DFT results

Pd₂AuIn [P4/mmm] / AM05 / ΔHf: -0.46 eV per atom
Cu₂CaSiS₃Se [Cm] / r²SCAN / ΔHf: -0.96 eV per atom
barium indate [P2₁/c] / GGA-PBEsol / ΔHf: -2.00 eV per atom
MgCd₃Te₄ [Pc] / GGA-PBEsol / ΔHf: -0.48 eV per atom
SrCaCr2O8 [I-4m2] / WC (remark: doubtful: it includes the strain energy of another functional's geometry) / ΔHf: -2.42 eV per atom
cobalt disilicide [C2/m] / HSE06 / ΔHf: -0.18 eV per atom [expt.: CoSi2 (Fm-3m): formation enthalpy -0.356 eV/atom (298 K)]
Ti₂Ni₄SnGa [P4/mmm] / HSE06 / ΔHf: -0.34 eV per atom
PtTaNbTe₆ [Cm] / r2SCAN+rVV10 / ΔHf: -0.43 eV per atom